{"formula": "Ru/a-TiN/Ru junction with an approximately 15 Å film of melt-quenched TiN between hcp Ru(0001) slabs", "case": "lowest-energy structure of 3 small-cell samples, stack written from bottom to top, close-packed directions parallel", "xc": "r2SCAN", "remark": "this method missed its lab check; a learned potential made the glass", "rigid W_sep at the weakest rigid cut [J/m²]": 3.50, "relaxed W_sep at the weakest rigid cut [J/m²]": 2.23, "rigid work of separation between the lower Ru and the TiN [J/m²]": 4.59, "unrelaxed Wad, TiN/upper Ru [J/m²]": 4.22}
{"formula": "bcc W(110)/melt-quenched WO2/bcc W(110) junction with a WO2 thickness of about 7 Å", "case": "lowest-energy structure of 3 small-cell samples, stack written from bottom to top, close-packed directions parallel", "xc": "r2SCAN", "remark": "this method missed its lab check; a learned potential made the glass; the film has reacted with the leads", "rigid W_sep at the weakest rigid cut [J/m²]": 2.69, "relaxed W_sep at the weakest rigid cut [J/m²]": 1.18, "rigid work of separation between the lower W and the WO2 [J/m²]": 6.55, "unrelaxed Wad, WO2/upper W [J/m²]": 6.56}
{"formula": "the CsCl-type RuAl(110) / about 10 Å of melt-quenched Ti3SiN4 / CsCl-type RuAl(110) junction", "case": "the lowest in energy of 3 small samples, listed from the bottom up, close-packed rows parallel", "xc": "RPBE", "remark": "the same calculation in r2SCAN missed its lab check; a learned potential made the glass", "rigid W_sep at the weakest rigid cut [J/m²]": 3.44, "relaxed W_sep at the weakest rigid cut [J/m²]": 2.35, "rigid work of separation (between the lower RuAl and the Ti3SiN4) [J/m²]": 3.44, "rigid work of separation (between the Ti3SiN4 and the upper RuAl) [J/m²]": 3.63}
{"formula": "CsCl-type RuAl(110) / about 10 Å of melt-quenched Ti2ON / CsCl-type RuAl(110) junction", "case": "mean of 3 small-cell samples, bottom→top, close-packed rows parallel", "xc": "r2SCAN", "remark": "this method missed its lab check; a learned potential made the glass; the film is partly ordered", "rigid W_sep at the weakest rigid cut [J/m²]": 3.69, "relaxed W_sep at the weakest rigid cut [J/m²]": 1.66}
{"formula": "bcc W(110)/melt-quenched W2N/bcc W(110) junction with a W2N thickness of about 10 Å", "case": "lowest-energy structure of 3 small-cell samples, stack written from bottom to top, close-packed directions parallel", "xc": "RPBE", "remark": "the same calculation in r2SCAN missed its lab check; a learned potential made the glass; the film has reacted with the leads", "rigid W_sep at the weakest rigid cut [J/m²]": 4.77, "relaxed W_sep at the weakest rigid cut [J/m²]": 2.39, "rigid work of separation between the lower W and the W2N [J/m²]": 5.59, "unrelaxed Wad, W2N/upper W [J/m²]": 6.00}
{"formula": "fcc Cu(111) / ≈10 Å melt-quenched a-Ti2ON / fcc Cu(111)", "case": "lowest-energy configuration among 3 small samples, ordered bottom → top, parallel close-packed directions, leads aligned to each other", "xc": "r2SCAN", "remark": "this method missed its lab check; a learned potential made the glass", "rigid W_sep at the weakest rigid cut [J/m²]": 2.69, "relaxed W_sep at the weakest rigid cut [J/m²]": 1.79, "rigid work of separation between the lower Cu and the Ti2ON [J/m²]": 2.69, "unrelaxed Wad, Ti2ON/upper Cu [J/m²]": 2.76}
{"formula": "Ru/a-TaN/Ru junction with an approximately 20 Å film of melt-quenched TaN between hcp Ru(0001) slabs", "case": "lowest-energy structure of 3 small-cell samples, stack written from bottom to top, close-packed directions parallel", "xc": "r2SCAN", "remark": "this method missed its lab check; a learned potential made the glass; it has moments that may be an artifact", "rigid W_sep at the weakest rigid cut [J/m²]": 4.08, "relaxed W_sep at the weakest rigid cut [J/m²]": 1.89, "rigid work of separation between the lower Ru and the TaN [J/m²]": 4.68, "unrelaxed Wad, TaN/upper Ru [J/m²]": 5.03}
{"formula": "fcc Cu(111) / ≈15 Å melt-quenched a-TaN / fcc Cu(111)", "case": "lowest-energy configuration among 3 small samples, ordered bottom → top, parallel close-packed directions, leads aligned to each other", "xc": "PBEsol", "remark": "the same calculation in r2SCAN missed its lab check; a learned potential made the glass", "rigid W_sep at the weakest rigid cut [J/m²]": 3.02, "relaxed W_sep at the weakest rigid cut [J/m²]": 2.88, "rigid work of separation between the lower Cu and the TaN [J/m²]": 3.69, "unrelaxed Wad, TaN/upper Cu [J/m²]": 3.63}
{"formula": "fcc Ir(111) / ≈10 Å melt-quenched a-W2C / fcc Ir(111)", "case": "lowest-energy configuration among 3 small samples, ordered bottom → top, parallel close-packed directions, leads aligned to each other", "xc": "PBEsol", "remark": "the same calculation in r2SCAN missed its lab check; a learned potential made the glass", "rigid W_sep at the weakest rigid cut [J/m²]": 4.53, "relaxed W_sep at the weakest rigid cut [J/m²]": 4.37, "rigid work of separation between the lower Ir and the W2C [J/m²]": 6.35, "unrelaxed Wad, W2C/upper Ir [J/m²]": 6.32}
{"formula": "fcc Cu(111) / about 10 Å of melt-quenched Ta / fcc Cu(111) junction", "case": "lowest-energy configuration among 3 small samples, ordered bottom → top, parallel close-packed directions, leads aligned to each other", "xc": "r2SCAN", "remark": "this method missed its lab check; a learned potential made the glass; the film is partly ordered", "rigid W_sep at the weakest rigid cut [J/m²]": 2.92, "relaxed W_sep at the weakest rigid cut [J/m²]": 2.68, "rigid work of separation (between the lower Cu and the Ta) [J/m²]": 3.72, "rigid work of separation (between the Ta and the upper Cu) [J/m²]": 3.86}
{"formula": "silicon nitride", "sg": "P6_3/m", "case": "cleavage fracture on (11-20) planes, structure type: β-Si3N4, cut: atoms of one plane split between the two sides, termination: N on both", "xc": "PBEsol on rescaled r2SCAN geometries", "remark": "not checked against measurements; this cut was chosen for its relaxed work, and a flat one may break fewer bonds", "unrelaxed cleavage energy (total for both faces) [J/m²]": 7.49, "maximum traction under rigid separation (estimated at the r2SCAN peak-traction opening) [GPa]": 56.8}
{"formula": "the hcp Ru(0001) / about 10 Å of melt-quenched Ti3SiN4 / hcp Ru(0001) junction", "case": "the lowest in energy of 3 small samples, listed from the bottom up, close-packed rows parallel", "xc": "r2SCAN", "remark": "this method missed its lab check; a learned potential made the glass", "rigid W_sep at the weakest rigid cut [J/m²]": 3.70, "relaxed W_sep at the weakest rigid cut [J/m²]": 2.73, "rigid work of separation between the lower Ru and the Ti3SiN4 [J/m²]": 3.70, "unrelaxed Wad, Ti3SiN4/upper Ru [J/m²]": 4.14}
{"formula": "fcc Cu(111) / ≈10 Å melt-quenched a-TiN / fcc Cu(111)", "case": "lowest-energy configuration among 3 small samples, ordered bottom → top, parallel close-packed directions, leads aligned to each other", "xc": "PBEsol", "remark": "the same calculation in r2SCAN missed its lab check; a learned potential made the glass", "rigid W_sep at the weakest rigid cut [J/m²]": 2.34, "relaxed W_sep at the weakest rigid cut [J/m²]": 1.76, "rigid work of separation between the lower Cu and the TiN [J/m²]": 2.34, "unrelaxed Wad, TiN/upper Cu [J/m²]": 2.49}
{"formula": "the bcc Mo(110) / about 10 Å of melt-quenched TaN / fcc Cu(111) junction", "case": "the lowest in energy of 3 small samples, listed from the bottom up, matched at 11:14 surface cells, strained by up to 1.7%, each crystal's close-packed rows turned from the last one's by 4°", "xc": "RPBE", "remark": "the same calculation in r2SCAN missed its lab check; a learned potential made the glass", "rigid W_sep at the weakest rigid cut [J/m²]": 2.06, "relaxed W_sep at the weakest rigid cut [J/m²]": 1.94, "rigid work of separation between the lower Mo and the TaN [J/m²]": 4.53, "unrelaxed Wad, TaN/upper Cu [J/m²]": 2.67}
{"formula": "Ru/a-W5Si3/Ru junction with an approximately 10 Å film of melt-quenched W5Si3 between hcp Ru(0001) slabs", "case": "lowest-energy structure of 3 small-cell samples, stack written from bottom to top, close-packed directions parallel", "xc": "r2SCAN", "remark": "this method missed its lab check; a learned potential made the glass", "rigid W_sep at the weakest rigid cut [J/m²]": 4.91, "relaxed W_sep at the weakest rigid cut [J/m²]": 3.85, "rigid work of separation between the lower Ru and the W5Si3 [J/m²]": 5.25, "unrelaxed Wad, W5Si3/upper Ru [J/m²]": 5.17}
{"formula": "the bcc W(110) / about 10 Å of melt-quenched W2C / bcc W(110) junction", "case": "the lowest in energy of 3 small samples, listed from the bottom up, close-packed rows parallel", "xc": "r2SCAN", "remark": "this method missed its lab check; a learned potential made the glass; the film has reacted with the leads", "rigid W_sep at the weakest rigid cut [J/m²]": 5.83, "relaxed W_sep at the weakest rigid cut [J/m²]": 4.71, "rigid work of separation between the lower W and the W2C [J/m²]": 6.85, "unrelaxed Wad, W2C/upper W [J/m²]": 5.83}